La3MnFe8 (space group R3m) by r²SCAN → magnetisation 1.26 T, spin polarisation at Fermi level -60 %
Ba2Sn4Bi5 (space group C2/m) by r2SCAN+rVV10 → calculated band gap 0.00 eV
Sr2MgAg3In4 (space group P-4m2) by r²SCAN → plasma frequency 5.44 eV, rms Fermi velocity 7.48 ×10⁵ m/s, resistivity times mean free path 13.0 ×10⁻¹⁶ Ω m², lowest plasma frequency 4.57 eV, highest plasma frequency 5.83 eV, resistivity times mean free path along best axis 11.0 ×10⁻¹⁶ Ω m²
La6Si7Br3 (space group Pmmn) by r²SCAN → formation energy -1.21 eV per atom